DFT results

Sr2CuO3 (distrontium cuprate) (space group Immm, #71), Gd_Sr defect, 1 out of 10 by PBEsol → DOS within ~0.4 eV of EF 0.172 states/eV per atom, spin polarisation near the Fermi level -1.42 %, cell spin magnetic moment 7.002 Bohr magnetons, maximum local spin moment 6.857 Bohr magnetons
Ba2GeO2S2 (010) (space group P21/m, #11), 12.2 Å slab by HSE06 → calculated direct band gap 4.384 eV
Mo3Ge2Si4 (space group I4/mmm), (110) surface, 9.1 Å film by r2SCAN → E_surf 2.09 J/m^2
SrFe2NAs (space group Cmcm, #63), P_As defect, 1 out of 6 by r2SCAN+rVV10 → DOS within ~0.4 eV of EF 0.551 states/eV per atom, spin polarisation near the Fermi level -13.56 %, cell spin magnetic moment 37.31 Bohr magnetons, maximum local spin moment 2.832 Bohr magnetons
Sc3ZnAl2 (110) (space group P4/mmm, #123), 4.6 Å slab by PBEsol (remark: doubtful: the cells may differ in a second way, such as a distortion that only some of them made, so their differences needn't come from the stated change) → workfunction 3.35 eV
Ta2NbRu2Cu (110) (space group P4mm, #99), 4.3 Å slab by HSE12s → calculated band-gap energy 0.00 eV
YGe (space group C2/c, #15), C_i⁰ defect, 32-atom supercell by HISS → DOS within ~0.4 eV of EF 0.438 states/eV per atom
ZnIn2Se4 (zinc indium selenide) (space group P-42m, #111) by PET-OMat-S (machine-learned potential) → E_f -0.60 eV/atom